Crystal, Symmetry, Functional, Result
KSbBr₄, "C2/c, #15", r2SCAN+rVV10, mean Bader basin volume V_Bader of K 22.5 Å³; mean Bader basin volume V_Bader of Sb 20.6 Å³; mean Bader basin volume V_Bader of Br 42.2 Å³
SrCu₃Ga₂, "P6/mmm, #191", r2SCAN, reflectance dip wavelength 540 nm; reflectivity at the dip wavelength 56 %
WCoPt, "Imm2, #44", r2SCAN, density of states at the Fermi energy 0.54 per eV per atom
K₂LiNp₃S₈, "P1, #1", r2SCAN+rVV10, me* 3.40 m0
Ca₂Ag₃TaO₆, "C2/m, #12", r2SCAN, average QTAIM charge of Ag 0.52 e; average QTAIM charge of Ca 1.58 e; average QTAIM charge of Ta 3.01 e; average QTAIM charge of O -1.29 e
LaYAu₂Ge₂, "P3m1, #156", r2SCAN, reflectivity at 450 nm 46 %; reflectivity at 550 nm 59 %; reflectivity at 633 nm 63 %; reflectivity at 650 nm 64 %
BaLu₂O₄, "Pnma, #62", HSE06, calculated band gap Eg 4.69 eV
YInS₃, "R3̄, #148", r2SCAN, me* 0.87 m0
Ti₃InN, "Cmcm, #63", r2SCAN, Ti 3d contribution to N(EF) in states per eV per Ti atom 0.98; In 5s contribution to N(EF) in states per eV per In atom 0.019; In 5p contribution to N(EF) in states per eV per In atom 0.17; N 2p contribution to N(EF) in states per eV per N atom 0.032
Fe₅Co, "Cmmm, #65", r2SCAN, number of electrons in occupied 3d states per Fe atom 6.8; Fe 3d-band center vs. EF (occupied states) -2.41 eV; number of electrons in occupied 3d states per Co atom 7.8; Co 3d-band center vs. EF (occupied states) -2.51 eV
KSc(C2O4)2·2H2O, P6222, r2SCAN+rVV10, heat of formation -1.62 eV per atom
Co2TaS3, P21/m, r2SCAN+rVV10, unscreened plasma frequency 0.40 eV; √⟨v_F²⟩ 2.28 ×10⁵ m/s; ρ0 × λ 815 ×10⁻¹⁶ Ω m²; minimum plasma frequency 0.10 eV; largest principal plasma frequency 0.67 eV; ρλ along the most favorable axis 314 ×10⁻¹⁶ Ω m²
LaPt₄Al, "Cmmm, #65", r2SCAN, number of electrons in occupied 3p states per Al atom 2.2; Al 3p-band center vs. EF (occupied states) -4.18 eV
C₂₀H₂₀CoN₂O₈, "P1̄, #2", r2SCAN+rVV10, mean atomic volume 8.7 Å3/atom
Pt₂AuZn₈, "Immm, #71", r2SCAN, optical absorption per unit volume of a small spherical particle in water between 400 and 700 nm 20 μm²/μm³; optical absorption per unit volume of a small spherical particle in water between 700 and 1350 nm 2.4 μm²/μm³
Co2GeS4, Fd-3m, r2SCAN, number of electrons in occupied 3d states per Co atom 7.7; Co 3d-band center vs. EF (occupied states) -2.05 eV; number of electrons in occupied 4s states per Ge atom 1.4; Ge 4s-band center vs. EF (occupied states) -9.99 eV; number of electrons in occupied 4p states per Ge atom 2.2; number of electrons in occupied 3p states per S atom 4.5
Ra2SbCl, R-3m, r2SCAN+rVV10 shifted to the HSE06 gap, calculated absorption onset energy minus bandgap 0.05 eV; photon energy at which the direct absorption coefficient reaches 10 μm⁻¹ 2.00 eV; absorption coefficient at 589 nm from direct transitions 12 per μm; ideal solar cell efficiency for a 0.5 μm thick absorber with direct absorption only 28.8 %
CsThBS₄, "P2₁/m, #11", r2SCAN+rVV10 shifted to the HSE06 gap, photon energy at which the direct absorption coefficient reaches 1 μm⁻¹ 3.60 eV; calculated absorption onset energy minus bandgap 0.31 eV; photon energy at which the direct absorption coefficient reaches 10 μm⁻¹ 3.75 eV; absorption coefficient at 589 nm from direct transitions 0.00 per μm; ideal solar cell efficiency for a 0.5 μm thick absorber with direct absorption only 1.0 %
Ca₃AgIn₁₂, "P4/mmm, #123", r2SCAN, width of the energy range where the principal components of Re ε differ in sign 0.00 eV; mean imaginary dielectric constant ε₂ due to interband transitions at wavelengths of 800 to 2500 nm 67
RbHgRu₂O₈, "C2/m, #12", r2SCAN, calculated Eg^dir 0.19 eV; calculated band-gap energy (incl. SOC) 0.14 eV
AcCrOsO₆, "P312, #149", r2SCAN+U, heat of formation -2.32 eV per atom
Mn₅Ru₆Ga, "Cmmm, #65", r2SCAN, mean Bader basin volume V_Bader of Mn 10.0 Å³; mean Bader basin volume V_Bader of Ru 16.6 Å³; mean Bader basin volume V_Bader of Ga 11.4 Å³
Ag₇Al₃, "Pmm2, #25", r2SCAN, Im ε_inter at ħω = 3 eV 4.8; Im ε_inter at ħω = 5 eV 3.6
Mg₄Ag₁₅Ga, "P4/mmm, #123", r2SCAN, width of the energy range where the principal components of Re ε differ in sign 0.00 eV; mean imaginary dielectric constant ε₂ due to interband transitions at wavelengths of 800 to 2500 nm 12